Simulation summary

CrV3 (Immm) was studied in PET-OMat-S (machine-learned potential), where its energy of formation equals -0.04 eV/atom.